Computed values

* BaAu2SiS3Se (C2), C2 order with 50% unlike pairs: DFT-PBEsol enthalpy of formation -0.82 eV per atom